## Al1 Bi2 O6 Sc1 (R3, rhombohedral), +1.5% biaxial strain in the (0001) plane, other dimensions held
HSE06 hybrid DFT results
calculated VBM–CBM gap: 4.18 eV

## cubic ZrPt<sub>3</sub>
GGA-PBEsol results
E<sub>form</sub>: -1.06 eV per atom
experiment: ZrPt3 (P63/mmc): formation enthalpy = -552 kJ/mol (298 K)

## RbCO3 (R-3c)
r2SCAN meta-GGA results
remark: without LO-TO splitting
top zone-centre optical mode: 1441 cm⁻¹

## HfRhNiCu (Pmmm), -1.6% biaxial strain in the (001) plane
GAM results
remark: without LO-TO splitting
top zone-centre optical mode: 245 cm⁻¹

## C1 Mo2 Si2 Sr1 (P4/mmm, tetragonal)
HSE06 hybrid DFT results
DOS within ~0.2 eV of E<sub>F</sub>: 0.274 states/eV per atom
G<sub>VRH</sub>: 115.3 GPa
Young's modulus E in the Hill approximation: 277.8 GPa
C11: 393.6 GPa
C12: 80.71 GPa
C13: 64.71 GPa

## Cu1 Ni7 (Fm-3m, cubic), on the lattice of Ni7Ag
GGA-PBEsol results
DOS within ~0.2 eV of E<sub>F</sub>: 1.499 states/eV per atom
spin polarization near the Fermi level: -75.26 %
largest on-site spin moment: 0.629 μB

## S5 Te1 Zn6 (Cm, monoclinic), +2% uniaxial strain along [010], other dimensions held
PET-OMat-S (machine-learned potential) results
minimum optical phonon frequency ω<sub>min</sub> at the Γ point (imaginary modes negative): 45.42 cm⁻¹

## Al2 La1 Rh3 (P6/mmm, hexagonal), on the lattice of LaAg3Al2
HSE12s+SOC results
calculated VBM–CBM gap: 0.00 eV